When the Ti2AlN(0001)/BPO4(100) interface is calculated with r2SCAN+rVV10, the shortest interatomic distance across the interface is 2.03 Å and the dipole-induced potential shift at the interface is -0.659 eV.

When the NbSe2(0001)/Co2MnSi(111) interface is calculated with r2SCAN+rVV10, the shortest interatomic distance across the interface is 2.20 Å.

We ran r2SCAN+rVV10 on Fm-3m NiSi2(111) on Ia-3 Sc2O3(110) and found that its shortest interatomic distance across the interface is 1.70 Å and its dipole-induced potential shift at the interface is 2.22 eV.

We ran r2SCAN+rVV10 on the Au(111)/YCrO3(100) interface and found that its shortest interatomic distance across the interface is 2.33 Å and its dipole-induced potential shift at the interface is 0.822 eV.

We ran r2SCAN+rVV10 on the Ta(110)/CaZn2As2(0001) interface and found that its shortest interatomic distance across the interface is 2.59 Å and its dipole-induced potential shift at the interface is 1.14 eV.

When the Nb5Se4(100)/RhF3(10-14) interface is calculated with r2SCAN+rVV10, the shortest interatomic distance across the interface is 2.02 Å and the dipole-induced potential shift at the interface is -4.78 eV.

We ran r2SCAN+rVV10 on the PrHg(111)/PbO(100) interface and found that its shortest interatomic distance across the interface is 2.42 Å and its dipole-induced potential shift at the interface is 0.0859 eV.

When the Zr3Te(110)/Lu2O3(110) interface is calculated with r2SCAN+rVV10, the shortest interatomic distance across the interface is 2.08 Å and the dipole-induced potential shift at the interface is 1.84 eV.

We ran r2SCAN+rVV10 on the CaO(100)/trigonal SiO2(01-11) interface and found that its shortest interatomic distance across the interface is 1.64 Å.

We ran r2SCAN+rVV10 on the LuPd(100)/TiO2(112) (I41/amd) interface and found that its shortest interatomic distance across the interface is 2.11 Å and its dipole-induced potential shift at the interface is -1.75 eV.

When the Pt(100)/BeAl2O4(100) interface is calculated with r2SCAN+rVV10, the shortest interatomic distance across the interface is 2.15 Å and the dipole-induced potential shift at the interface is 1.09 eV.

When the VNi3(101)/KBiS2(10-14) interface is calculated with r2SCAN+rVV10, the shortest interatomic distance across the interface is 2.12 Å and the dipole-induced potential shift at the interface is 2.03 eV.

We ran r2SCAN+rVV10 on Fm-3m Ca(111) on P213 RuSi(100) and found that its shortest interatomic distance across the interface is 2.67 Å and its dipole-induced potential shift at the interface is -1.56 eV.

We ran r2SCAN+rVV10 on the Na(110)/ZrSi2(010) interface, lattice match 4 and found that its shortest interatomic distance across the interface is 2.80 Å and its contact potential is -2.51 eV.

When the Cu(111)/Nd2O3(0001) interface is calculated with r2SCAN+rVV10, the shortest interatomic distance across the interface is 2.15 Å and the dipole-induced potential shift at the interface is 1.66 eV.

We ran r2SCAN+rVV10 on the MnGa(001)/Bi2Al4O9(100) interface and found that its shortest interatomic distance across the interface is 1.89 Å.

We ran r2SCAN+rVV10 on the Zr2Se(010)/LaAsTe(100) interface and found that its shortest interatomic distance across the interface is 2.62 Å and its dipole-induced potential shift at the interface is 1.61 eV.

When the Pt(111)/tetragonal GeO2(100) interface is calculated with r2SCAN+rVV10, the shortest interatomic distance across the interface is 2.12 Å and the dipole-induced potential shift at the interface is -0.740 eV.

When the ThSe(100)/AgInSe2(101) interface is calculated with r2SCAN+rVV10, the shortest interatomic distance across the interface is 2.93 Å and the dipole-induced potential shift at the interface is -1.93 eV.

When the Ag(100)/SrS(100) interface, lattice match 2 is calculated with r2SCAN+rVV10, the shortest interatomic distance across the interface is 2.72 Å and the dipole-induced potential shift at the interface is 1.64 eV.

When P63/mmc Be(0001) on Fm-3m CdO(100) is calculated with r2SCAN+rVV10, the shortest interatomic distance across the interface is 1.54 Å and the dipole-induced potential shift at the interface is 1.73 eV.

We ran r2SCAN+rVV10 on the SrNbO3(100)/LaLuO3(100) interface and found that its shortest interatomic distance across the interface is 2.05 Å and its dipole-induced potential shift at the interface is 0.197 eV.

When Fm-3m Au(100) on I-43m Li3NbO4(100) is calculated with r2SCAN+rVV10, the shortest interatomic distance across the interface is 2.62 Å and the dipole-induced potential shift at the interface is 1.35 eV.

When the V(100)/monoclinic ZrO2(110) interface is calculated with r2SCAN+rVV10, the shortest interatomic distance across the interface is 1.90 Å and the dipole-induced potential shift at the interface is 1.33 eV.